First-principles data

HfMn4Al (F-43m), Fe substituting for Mn, 1 in 16 by PET-OMat-S (machine-learned potential) -> substitution energy 0.0 eV
Mg3Cd3S4Te2 (Cm), neutral S vacancy (site 3 of 4), 36-atom cell by r2SCAN meta-GGA -> calculated largest energy gap near the Fermi level 1.318 eV, calculated gap between the highest occupied and lowest unoccupied levels 1.318 eV
tetragonal Ca2 Ni3 Si4 Zn1 (No. 115), V_Si[0] center (site 2 of 3), supercell size: 30 atoms by HSE06 hybrid DFT -> mean density of states in a window of roughly ±0.4 eV centred on EF 0.358 states/eV per atom
SnSbSe3 (R-3) by r2SCAN0 (remark: doubtful: the run may have ended in a false, metastable or unconverged electronic or spin state) -> calculated band gap 0.2 eV
Cu4As (I4/m) by WC -> mean density of states in a window of roughly ±0.2 eV centred on EF 0.299 states/eV per atom
tetragonal Ni2 Ti3 (No. 123), (110) surface plane, 6.3 Å slab by r2SCAN meta-GGA -> specific surface energy 1.9 J/m²
MgZnGa2Al2O8 (Imm2) by vdW-DF-cx (remark: doubtful) -> hole effective mass (harmonic mean over directions) 1.918 m₀
Ni7Al (Fm-3m), Cd substituting for Al, 1 in 4 by PET-OMat-S (machine-learned potential) -> substitution energy 2.4 eV